DFT results

Formula; Case; Functional; Remark; Stable charge across the gap of amorphous In3GaZn2O8 [e]
interstitial Zn near the interface of amorphous HfO2 on amorphous In3GaZn2O8; 3.9 Å into the amorphous HfO2 from interface 2, bonded to 5 O at charge +2; HISS; "one site in one model; shallow levels aren't counted"; 2